| compound | space group | case | functional | remark | specific surface energy [J/m^2] |
|---|---|---|---|---|---|
| RuZn2Si | P63/mmc | (10-10) surface, 6.9 Å film | BEEF-vdW | doubtful: it includes the strain energy of another functional's geometry | 1.70 |